Simulation summary

At the SOGGA level, the (110) surface of AlSb (aluminium antimonide) [#136] (13.3-Å-thick slab) shows an ionization potential of 4.86 eV. As measured, AlSb (F-43m) has an ionisation energy of 5.15 eV (single crystal, (110) face, photoelectric threshold).
According to sX-LDA, the (100) surface of Mg2Si [P4/nmm] (4.1 Å film) has an ionization potential of 3.42 eV.
According to DFT-HSE06, the Ba2GeO2S2(010) surface [#11] (12.2-Å-thick slab) has an ionization potential of 6.29 eV.
At the DFT-r2SCAN level, the triclinic cupric tungstate(110) surface [#2] (10.3-Å-thick slab) (remark: not the ground state) shows an ionization potential of 6.64 eV.
According to DFT-r2SCAN, the Cu3O2F2(010) surface [#14] (6.0-Å-thick slab) has an ionization potential of 5.93 eV.
At the DFT-r2SCAN level, the CaHSBr(11-20) surface [#186] (8.7-Å-thick slab) shows an ionization potential of 6.59 eV.
According to DFT-r2SCAN, the (010) surface of K2SrCd2O4 [C2/m] (3.7 Å film) has an ionization potential of 3.32 eV.
At the DFT (LDA) level, the AuScBaSe3(010) surface [#11] (6.1-Å-thick slab) shows an ionization potential of 4.73 eV.
According to EV93, a sheet of Pd2SeS3 [#7] (3 layers thick) has an ionization potential of 4.49 eV.
At the DFT-PBEsol level, the AlGeP(11-20) surface [#156] (9.8-Å-thick slab) shows an ionization potential of 5.10 eV.
According to rVV10, a sheet of Hf5S8Se2 [#12] (2 layers thick) has an ionization potential of 6.20 eV.
At the HISS level, the (11-20) surface of MgO (magnesium monoxide) [#186] (6.5-Å-thick slab) shows an ionization potential of 7.23 eV. Measurements on MgO (Fm-3m) find an ionisation energy of 9.1 eV (UPS).
At the DFT-HSE06 level, the BaN3Cl(010) surface [#11] (4.4-Å-thick slab) shows an ionization potential of 7.25 eV.
At the DFT (LDA) level, the (001) surface of PtS2 (platinum disulphide) [#227] (10.0-Å-thick slab) shows an ionization potential of 5.92 eV.
According to DFT-r2SCAN, the orthorhombic silver gallium disulfide(010) surface (7.9-Å-thick slab) has an ionization potential of 6.18 eV.
According to DFT-HSE06, a sheet of In4Se3S (remark: doubtful) has an ionization potential of 6.50 eV.
At the WC level, a (11-20) film of RbMgCrBr6 (about 10 Å thick) shows an ionization potential of 6.05 eV.
At the DFT-HSE06 level, a titanium dopant on a hafnium site (Ti_Hf) (next to 2 S and 4 Se) in a sheet of Zr3Hf2S7Se3 (substituted fraction x = 1/4) shows an ionization potential of 6.49 eV.
According to r2SCAN+D3(BJ), a sheet of ZrTeHI [#160] (2 layers thick) (remark: doubtful) has an ionization potential of 3.44 eV.
According to rev-vdW-DF2, a sheet of Re2S3Se [#2] (thickness 1 layer) has an ionization potential of 5.83 eV.
At the DFT-r2SCAN level, the HPN2(100) surface [#19] (9.3-Å-thick slab) shows an ionization potential of 6.19 eV.
According to DFT-PBEsol, the (010) surface of PbHfO3 [P21/m] (8.6 Å film) has an ionization potential of 5.30 eV.
At the vdW-DF2 level, a sheet of SnGeSSe3 [Cm] (2 layers) (remark: doubtful) shows an ionization potential of 5.94 eV.
At the TASK level, the (11-20) surface of Ca3N2 (tricalcium dinitride) [#164] (9.6-Å-thick slab) shows an ionization potential of 2.38 eV.
At the r2SCAN+D3(BJ) level, a sheet of Tl2SrO2 [#166] (thickness 1 layer) shows an ionization potential of 5.34 eV.
According to DFT-PBEsol, a neutral vacant vanadium site (Va_V) in a sheet of V2MgO2F8 (26-site supercell) (remark: doubtful) has an ionization potential of 9.23 eV.
According to DFT (LDA), the (11-20) surface of LaScO3 (lanthanum scandium oxide) [#187] (8.9-Å-thick slab) has an ionization potential of 5.05 eV.
At the DFT-HSE06 level, the Zn4CdSe4Te(11-20) surface [#160] (8.2-Å-thick slab) shows an ionization potential of 6.01 eV.
At the r2SCAN+SOC level, the Sn2MgNa6(001) surface [#12] (9.2-Å-thick slab) shows an ionization potential of 2.80 eV.
According to HISS+SOC, a (110) film of BeGeN2 (roughly 7 angstroms thick, using the ordered phase's crystallographic axes) has an ionization potential of 7.17 eV.
At the DFT-PBEsol level, the RbH2OF(010) surface [#62] (6.2-Å-thick slab) shows an ionization potential of 6.37 eV.
At the DFT-PBEsol level, the (11-20) surface of CdInSbSe [R3m] (9.0 Å film) shows an ionization potential of 5.08 eV.